Computed values

MoSi4C5 in P3m1, neutral Mo vacancy, 40-atom cell / r2SCAN meta-GGA / mean outward shift of the defect site's first shell of neighbours 0.126 Å / largest shift of a host atom 0.157 Å
sillimanite (Al2SiO5) in Pnma, No. 62, Si_Al (q = 0) (6-fold site), 32-atom cell / r2SCAN meta-GGA / mean outward shift of the defect site's first shell of neighbours -0.064 Å / largest shift of a host atom 0.087 Å
Ge2Si3C3Sn2 in Cm, No. 8, Va_Sn (q = 0) (4-fold site), 30-atom cell / GGA-PBEsol / mean outward shift of the defect site's first shell of neighbours 0.163 Å / largest shift of a host atom 0.454 Å
ordered Hf0.5Zr0.25Ti0.25O2 in I-42m, No. 121, Va_O (q = 0) (4-fold site), 24-atom cell / r2SCAN meta-GGA (remark: doubtful: the result may have an error that comes from the set-up or the analysis) / mean outward shift of the defect site's first shell of neighbours -0.153 Å